Crystal  Symmetry  Case  Theory  Remark  Change in work of separation per Co solute atom vs. the undoped crystal, without surface relaxation [eV]  Critical stress σ<sub>c</sub> for rigid cleavage, estimated at the r²SCAN peak-stress opening [GPa]  Peak traction change Δσ<sub>max</sub>/σ<sub>max</sub>,0 relative to the pure crystal (estimated at the r²SCAN peak opening) [%]
Ru  #194  brittle cleavage along a (0001) sheet of Co solutes occupying Ru lattice sites, Co coverage 5.26 atoms nm⁻² or 1 per 3 primitive 1×1 cells, no net cell charge, cleavage through a 2.13 Å interlayer gap  PBEsol on rescaled r²SCAN geometries  not checked against measurements; may be of another magnetic state  -0.23  40.8  -3.1